Computed values

[r2SCAN] BiAg3S4 (I-42m): lowest zone-centre optic mode frequency (negative when imaginary) = 31.86 cm^-1, mean phonon thermal conductivity κph at a temperature of 300 K = 0.801 W/(m K), κL (⊥ c, 300 K) = 0.811 W/(m K), c-axis lattice thermal conductivity at 300 K = 0.780 W/(m K), orientation-averaged phonon thermal conductivity at 300 K for isotopically pure material = 0.802 W/(m K)
[PET-OMat-S (machine-learned potential)] EuMn2P2 (P-3m1): ΔHf = -0.78 eV per atom